Computed values

Co2NiIr2Al5 (P-1), C2/m order
functional: HSE
DOS near E_F (about ±0.4 eV): 0.214 states/eV per atom
spin polarisation near the Fermi level: 21.33 %
maximum local spin moment: 1.415 μB

NbMoSe4 (P-3m1)
functional: TM
DOS near E_F (about ±0.4 eV): 0.394 states/eV per atom

SrRh6Sn3As (P-6m2), +6.75% shear strain between [11-20] and [1-100]
functional: rSCAN
DOS near E_F (about ±0.4 eV): 0.433 states/eV per atom

In6AlP3As4 (R3m)
functional: GGA-PBEsol
DOS near E_F (about ±0.4 eV): 0.438 states/eV per atom

Ag2Sb2MnSe6 (C2/m), on the lattice of Ag2Sb2MnS6
functional: LDA
DOS near E_F (about ±0.4 eV): 0.380 states/eV per atom
spin polarisation near the Fermi level: 31.13 %
maximum local spin moment: 3.450 μB

AgSb2F12 (P-1), +1.6% biaxial strain in the (001) plane, other dimensions held
functional: LDA
remark: doubtful: the average over energy may be far from the value at the Fermi level itself, and can even change the other way
DOS near E_F (about ±0.4 eV): 0.251 states/eV per atom

SrCu4Sn2 (I4/mcm)
functional: vdW-DF3-opt1
DOS near E_F (about ±0.4 eV): 0.289 states/eV per atom

KAgBa2Sb2 (P-6m2)
functional: HSE
DOS near E_F (about ±0.4 eV): 0.129 states/eV per atom

Co6Fe3Al2In (Immm)
functional: GAM
DOS near E_F (about ±0.4 eV): 0.568 states/eV per atom
spin polarisation near the Fermi level: -33.88 %
maximum local spin moment: 2.921 μB

Ru5Pt2Si2Ge2 (P3m1), at 10 GPa
functional: SCAN
DOS near E_F (about ±0.4 eV): 0.677 states/eV per atom

AuZnAs (F-43m)
functional: r2SCAN+D4
DOS near E_F (about ±0.4 eV): 0.276 states/eV per atom

Ti2WSi3C6 (P3m1), on the lattice of Hf2WSi3C6
functional: TASK
DOS near E_F (about ±0.4 eV): 0.193 states/eV per atom

Ca3RuS6 (R-3c)
functional: GGA-PBEsol
DOS near E_F (about ±0.4 eV): 0.617 states/eV per atom

Pd9NiIn2 (P4/mmm)
functional: mBEEF
DOS near E_F (about ±0.4 eV): 0.811 states/eV per atom
spin polarisation near the Fermi level: -20.90 %
maximum local spin moment: 1.085 μB

TiMnV4Mo2 (Pmmn)
functional: GGA-PBEsol
DOS near E_F (about ±0.4 eV): 1.074 states/eV per atom

Sn3Si3C4Ge2 (P3m1), at 4 GPa
functional: GGA-PBEsol
DOS near E_F (about ±0.4 eV): 0.141 states/eV per atom